With PBEsol, we obtain for HfO2 in the tetragonal P42/nmc phase with 3.12% strontium and 3.12% molybdenum substitution on the cation sublattice (no applied stress, one SQS realization with cell contents Hf30SrMoO64) (remark: not checked against measurements; the tetragonal cell is distorted, and is tetragonal only on average) a shortest lattice parameter of the pseudocubic cell of 5.067 Å, a middle pseudocubic lattice parameter of 5.076 Å and a longest pseudocubic lattice constant of 5.198 Å.

Calculations on Hf0.75Zr0.25O2:Ti (6.25 cat%) in the monoclinic P21/c phase (no applied stress, one SQS realization with cell contents Hf23Zr7Ti2O64) with r2SCAN (remark: not checked against measurements) yield a shortest lattice parameter of the pseudocubic cell of 5.105 Å, a middle pseudocubic lattice parameter of 5.173 Å and a longest pseudocubic lattice constant of 5.294 Å.

Calculations on Ba-doped polar orthorhombic ZrO2 (Pca2₁) with Ba on 6.25% of cation sites and charge-compensating vacancies on 3.12% of O sites (Zr30Ba2O62 SQS supercell, one configuration, matched to the polar phase's (111) plane at +2% biaxial strain, own lowest-energy orientation) with r2SCAN+rVV10 (remark: not checked against measurements; the best-oriented polar phase is strongly distorted) yield a shortest lattice parameter of the pseudocubic cell of 5.106 Å, a middle pseudocubic lattice parameter of 5.181 Å and a longest pseudocubic lattice constant of 5.309 Å.

Calculations on monoclinic (P21/c) Hf0.5Zr0.5O2 with C on 3.12% of the anion sites and compensating vacancies on 3.12% of the O sites (stress-free, one quasi-random Hf16Zr16C2O60 cell) with PBEsol (remark: not checked against measurements) yield a shortest lattice parameter of the pseudocubic cell of 5.124 Å, a middle pseudocubic lattice parameter of 5.200 Å and a longest pseudocubic lattice constant of 5.294 Å.

With r2SCAN, we obtain for La,Cl-codoped t-Hf0.5Zr0.5O2 (P42/nmc) with 6.25% La on the cation sublattice and 3.12% Cl on the anion sublattice (no applied stress, one SQS realization with cell contents Hf15Zr15La2O62Cl2) (remark: not checked against measurements; the tetragonal cell is distorted, and is tetragonal only on average) a shortest lattice parameter of the pseudocubic cell of 5.160 Å, a middle pseudocubic lattice parameter of 5.204 Å and a longest pseudocubic lattice constant of 5.260 Å.

Calculations on Lu-doped polar orthorhombic ZrO2 (Pca2₁) with Lu on 6.25% of cation sites and charge-compensating vacancies on 1.56% of O sites (Zr30Lu2O63 SQS supercell, one configuration, matched to the polar phase's (001) plane at +2% biaxial strain, own lowest-energy orientation) with PBEsol (remark: not checked against measurements) yield a shortest lattice parameter of the pseudocubic cell of 4.999 Å, a middle pseudocubic lattice parameter of 5.162 Å and a longest pseudocubic lattice constant of 5.366 Å.

Calculations on Al-doped polar orthorhombic ZrO2 (Pca2₁) with Al on 12.5% of cation sites and charge-compensating vacancies on 3.12% of O sites (Zr28Al4O62 SQS supercell, one configuration, matched to the polar phase's (111) plane at 0% biaxial strain, own lowest-energy orientation) with r2SCAN+rVV10 (remark: not checked against measurements; the best-oriented polar phase is strongly distorted) yield a shortest lattice parameter of the pseudocubic cell of 5.002 Å, a middle pseudocubic lattice parameter of 5.081 Å and a longest pseudocubic lattice constant of 5.248 Å.

With PBEsol, we obtain for monoclinic Hf0.5Zr0.5O2 of space group P21/c doped with Sc at a 6.25% cation-site fraction and Cl at a 3.12% anion-site fraction (no applied stress, one SQS realization with cell contents Hf15Zr15Sc2O62Cl2) (remark: not checked against measurements) a shortest lattice parameter of the pseudocubic cell of 5.123 Å, a middle pseudocubic lattice parameter of 5.238 Å and a longest pseudocubic lattice constant of 5.251 Å.

With PBEsol, we obtain for the polar Pca2₁ phase of Hf0.5Zr0.5O2 with 6.25 cat.% La and 6.25 cat.% Ta (Hf14Zr14La2Ta2O64 SQS supercell, one configuration, matched to the polar phase's (001) plane at 0% biaxial strain, own lowest-energy orientation) (remark: not checked against measurements) a shortest lattice parameter of the pseudocubic cell of 5.072 Å, a middle pseudocubic lattice parameter of 5.092 Å and a longest pseudocubic lattice constant of 5.263 Å.

With r2SCAN, we obtain for the monoclinic P21/c phase of ZrO2 with 6.25% of its cations replaced by Al, one adjacent cation plane after another along the c axis of the polar phase, and 1.56% of its O atoms removed for charge neutrality (Zr30Al2O63 supercell, zero stress) (remark: not checked against measurements) a shortest lattice parameter of the pseudocubic cell of 5.146 Å, a middle pseudocubic lattice parameter of 5.186 Å and a longest pseudocubic lattice constant of 5.341 Å.

Calculations on polar orthorhombic Hf0.5Zr0.5O2 (space group Pca2₁) (Hf16Zr16O64 SQS supercell, one configuration, matched to the polar phase's (101) plane at 0% biaxial strain, own lowest-energy orientation) with r2SCAN+rVV10 (remark: not checked against measurements) yield a shortest lattice parameter of the pseudocubic cell of 5.040 Å, a middle pseudocubic lattice parameter of 5.063 Å and a longest pseudocubic lattice constant of 5.250 Å.

Calculations on HfO2 + 12.5 at.% Ce (cation basis), orthorhombic Pbca, antipolar (Hf28Ce4O64 SQS supercell, one configuration, matched to the polar phase's (111) plane at 0% biaxial strain, own lowest-energy orientation) with LDA (remark: not checked against measurements) yield a shortest lattice parameter of the pseudocubic cell of 5.025 Å, a middle pseudocubic lattice parameter of 5.063 Å and a longest pseudocubic lattice constant of 5.211 Å.

Calculations on tetragonal P42/nmc Hf0.25Zr0.75O2 with La substituting 12.5% of the cation sites and charge-compensating vacancies on 3.12% of the O sites (no applied stress, one SQS realization with cell contents Zr21Hf7La4O62) with LDA (remark: not checked against measurements; the tetragonal cell is distorted, and is tetragonal only on average) yield a shortest lattice parameter of the pseudocubic cell of 5.113 Å, a middle pseudocubic lattice parameter of 5.120 Å and a longest pseudocubic lattice constant of 5.125 Å.

With LDA, we obtain for Hf0.5Zr0.5O2:Al,Cl (antipolar Pbca, Al = 6.25% of cations, Cl = 3.12% of anions) (no applied stress, one SQS realization with cell contents Hf15Zr15Al2O62Cl2) (remark: not checked against measurements) a shortest lattice parameter of the pseudocubic cell of 4.962 Å, a middle pseudocubic lattice parameter of 5.027 Å and a longest pseudocubic lattice constant of 5.217 Å.

With HSE06, we obtain for monoclinic Hf0.5Zr0.5O2 (P21/c) alloyed with Zn and W at 6.25% and 6.25% of the metal sites, respectively (no applied stress, one SQS realization with cell contents Hf14Zr14Zn2W2O64) (remark: not checked against measurements) a shortest lattice parameter of the pseudocubic cell of 5.125 Å, a middle pseudocubic lattice parameter of 5.164 Å and a longest pseudocubic lattice constant of 5.303 Å.

Calculations on polar orthorhombic (Pca21) HfO2 with Ca on 6.25% of the cation sites and compensating vacancies on 3.12% of the O sites (clamped to the polar phase's (001) plane at +2% biaxial strain, in its own lowest orientation, one quasi-random Hf30Ca2O62 cell) with r2SCAN+rVV10 (remark: not checked against measurements) yield a shortest lattice parameter of the pseudocubic cell of 4.972 Å, a middle pseudocubic lattice parameter of 5.123 Å and a longest pseudocubic lattice constant of 5.346 Å.

With r2SCAN+rVV10, we obtain for monoclinic (P21/c) ZrO2 with Nd on 6.25% of the cation sites and compensating vacancies on 1.56% of the O sites (clamped to the polar phase's (111) plane at +2% biaxial strain, in its own lowest orientation, one quasi-random Zr30Nd2O63 cell) (remark: not checked against measurements) a shortest lattice parameter of the pseudocubic cell of 5.011 Å, a middle pseudocubic lattice parameter of 5.160 Å and a longest pseudocubic lattice constant of 5.359 Å.

With r2SCAN, we obtain for Sc-doped antipolar orthorhombic Pbca HfO2 with 6.25% Sc on the cation sites and 1.56% charge-compensating O vacancies on the O sites (Hf30Sc2O63 SQS supercell, one configuration, matched to the polar phase's (111) plane at +3% biaxial strain, own lowest-energy orientation) (remark: not checked against measurements) a shortest lattice parameter of the pseudocubic cell of 5.088 Å, a middle pseudocubic lattice parameter of 5.122 Å and a longest pseudocubic lattice constant of 5.303 Å.

Calculations on monoclinic ZrO2 (P21/c) alloyed with Sc and W at 12.5% and 6.25% of the metal sites, respectively (no applied stress, one SQS realization with cell contents Zr26Sc4W2O64) with PBEsol (remark: not checked against measurements) yield a shortest lattice parameter of the pseudocubic cell of 5.104 Å, a middle pseudocubic lattice parameter of 5.190 Å and a longest pseudocubic lattice constant of 5.269 Å.

With r2SCAN+rVV10, we obtain for Ca-Ta co-doped Pbcn Hf0.5Zr0.5O2 (3.12 cat.% Ca, 6.25 cat.% Ta) (no applied stress, one SQS realization with cell contents Zr15Hf14Ta2CaO64) (remark: not checked against measurements) a shortest lattice parameter of the pseudocubic cell of 4.943 Å, a middle pseudocubic lattice parameter of 5.210 Å and a longest pseudocubic lattice constant of 5.705 Å.

With PBEsol, we obtain for tetragonal (P42/nmc) HfO2 with La on 3.12% of the cation sites and P on 3.12% of the cation sites (stress-free, one quasi-random Hf30LaPO64 cell) (remark: not checked against measurements; the tetragonal cell is distorted, and is tetragonal only on average) a shortest lattice parameter of the pseudocubic cell of 5.068 Å, a middle pseudocubic lattice parameter of 5.074 Å and a longest pseudocubic lattice constant of 5.186 Å.

Calculations on K-doped antipolar orthorhombic Pbca ZrO2 with 6.25% K on the cation sites and 4.69% charge-compensating O vacancies on the O sites (no applied stress, one SQS realization with cell contents Zr30K2O61) with r2SCAN+rVV10 (remark: not checked against measurements) yield a shortest lattice parameter of the pseudocubic cell of 5.022 Å, a middle pseudocubic lattice parameter of 5.150 Å and a longest pseudocubic lattice constant of 5.276 Å.

With r2SCAN+rVV10, we obtain for Sr-doped antipolar orthorhombic Pbca Hf0.5Zr0.5O2 with 3.12% Sr on the cation sites and 1.56% charge-compensating O vacancies on the O sites (Zr16Hf15SrO63 SQS supercell, one configuration, matched to the polar phase's (001) plane at 0% biaxial strain, own lowest-energy orientation) (remark: not checked against measurements) a shortest lattice parameter of the pseudocubic cell of 5.046 Å, a middle pseudocubic lattice parameter of 5.083 Å and a longest pseudocubic lattice constant of 5.262 Å.

With r2SCAN+rVV10, we obtain for monoclinic ZrO2 (P21/c) alloyed with Si and Ce at 3.12% and 3.12% of the metal sites, respectively (no applied stress, one SQS realization with cell contents Zr30SiCeO64) (remark: not checked against measurements) a shortest lattice parameter of the pseudocubic cell of 5.170 Å, a middle pseudocubic lattice parameter of 5.183 Å and a longest pseudocubic lattice constant of 5.363 Å.

Calculations on non-polar orthorhombic (Pbcn) ZrO2 with S on 3.12% of the anion sites (stress-free, Zr32O62S2 cell) with r2SCAN (remark: not checked against measurements) yield a shortest lattice parameter of the pseudocubic cell of 5.048 Å, a middle pseudocubic lattice parameter of 5.245 Å and a longest pseudocubic lattice constant of 5.708 Å.

With LDA, we obtain for Ca-doped antipolar orthorhombic Pbca Hf0.25Zr0.75O2 with 6.25% Ca on the cation sites and 3.12% charge-compensating O vacancies on the O sites (no applied stress, one SQS realization with cell contents Zr23Hf7Ca2O62) (remark: not checked against measurements) a shortest lattice parameter of the pseudocubic cell of 4.977 Å, a middle pseudocubic lattice parameter of 5.062 Å and a longest pseudocubic lattice constant of 5.217 Å.

With r2SCAN+rVV10, we obtain for HfO2 in the tetragonal P42/nmc phase with 9.38% lanthanum and 9.38% vanadium substitution on the cation sublattice (no applied stress, one SQS realization with cell contents Hf26La3V3O64) (remark: not checked against measurements; the tetragonal cell is distorted, and is tetragonal only on average) a shortest lattice parameter of the pseudocubic cell of 5.105 Å, a middle pseudocubic lattice parameter of 5.133 Å and a longest pseudocubic lattice constant of 5.207 Å.

Calculations on tetragonal P42/nmc HfO2 with Lu substituting 6.25% of the cation sites and charge-compensating vacancies on 1.56% of the O sites (Hf30Lu2O63 SQS supercell, one configuration, matched to the polar phase's (111) plane at +2% biaxial strain, own lowest-energy orientation) with r2SCAN (remark: not checked against measurements; the tetragonal cell is distorted, and is tetragonal only on average) yield a shortest lattice parameter of the pseudocubic cell of 5.099 Å, a middle pseudocubic lattice parameter of 5.109 Å and a longest pseudocubic lattice constant of 5.217 Å.

With r2SCAN, we obtain for antiferroelectric orthorhombic (Pbca) Hf0.5Zr0.5O2 doped with nitrogen at 3.12% of the anion sites and compensated by vacancies at 1.56% of the oxygen sites (Hf16Zr16O61N2 SQS supercell, one configuration, matched to the polar phase's (001) plane at 0% biaxial strain, own lowest-energy orientation) (remark: not checked against measurements) a shortest lattice parameter of the pseudocubic cell of 5.053 Å, a middle pseudocubic lattice parameter of 5.088 Å and a longest pseudocubic lattice constant of 5.262 Å.

Calculations on tetragonal (P42/nmc) ZrO2 with N on 3.12% of the anion sites and Cl on 3.12% of the anion sites (stress-free, Zr32O60N2Cl2 cell) with LDA (remark: not checked against measurements; the tetragonal cell is distorted, and is tetragonal only on average) yield a shortest lattice parameter of the pseudocubic cell of 5.077 Å, a middle pseudocubic lattice parameter of 5.091 Å and a longest pseudocubic lattice constant of 5.186 Å.

Calculations on Hf0.5Zr0.5O2 in the tetragonal P42/nmc phase with 6.25% gallium and 6.25% phosphorus substitution on the cation sublattice (no applied stress, one SQS realization with cell contents Hf14Zr14Ga2P2O64) with PBEsol (remark: not checked against measurements; the tetragonal cell is distorted, and is tetragonal only on average) yield a shortest lattice parameter of the pseudocubic cell of 5.039 Å, a middle pseudocubic lattice parameter of 5.069 Å and a longest pseudocubic lattice constant of 5.190 Å.

Calculations on Ga-doped antipolar orthorhombic Pbca ZrO2 with 6.25% Ga on the cation sites and 1.56% charge-compensating O vacancies on the O sites (Zr30Ga2O63 SQS supercell, one configuration, matched to the polar phase's (001) plane at +1% biaxial strain, own lowest-energy orientation) with r2SCAN (remark: not checked against measurements) yield a shortest lattice parameter of the pseudocubic cell of 4.995 Å, a middle pseudocubic lattice parameter of 5.112 Å and a longest pseudocubic lattice constant of 5.333 Å.